* h-BN, Nb_B: DFT-HSE06 distance from the Nb atom to its nearest neighbour, N (charge +2) 1.85 Å, displacement of the Nb atom from the lattice site (charge +2) 1.05 Å, distance from the Nb atom to its nearest neighbour, N (charge +1) 1.90 Å, displacement of the Nb atom from the lattice site (charge +1) 1.13 Å, distance from the Nb atom to its nearest neighbour, N (charge 0) 1.96 Å, displacement of the Nb atom from the lattice site (charge 0) 1.24 Å